formula, case, theory, remark, "inhibitor-induced shift in transition-state energy (inhibited minus uninhibited surface, each at its best site) [eV]"
amorphous SiO2 surface bearing 4.1 OH groups per nm², "reaction O-H* + Ta(NtBu)(NMe2)3 → O-Ta(NtBu)(NMe2)2* + HNMe2 (Ta(NtBu)(NMe2)3 = (tert-butylimido)tris(dimethylamido)tantalum) at a full inhibitor layer of (dimethylamino)trimethylsilane (bound by SiMe3(NMe2) + H* → SiC3H9* + C2H7N; 2.8 per nm²), less one molecule per cell,, 1.45 nm² of surface per supercell", rev-vdW-DF2//r2SCAN+rVV10, not checked against measurements; includes a rearrangement of the surface; one patch of a glass that a learned potential made; the slab has a lower form, 0.58
"Mo native oxide, modeled as a-MoO3 with 4.1 OH/nm²", "reaction Hf(NMe2)4 → Hf(NMe2)3* + NMe2* (Hf(NMe2)4 = tetrakis(dimethylamido)hafnium) at a full inhibitor layer of acetic acid (bound by AcOH + OH* → C2H3O2* + H2O; 4.1 per nm²), less one molecule per cell,, 1.46 nm² of surface per supercell", rev-vdW-DF2//r2SCAN+rVV10, "not checked against measurements; a structure isn't fully relaxed; from a constrained structure, not a true saddle; one patch of a glass that a learned potential made; the reference layer relaxed to a lower form", -0.05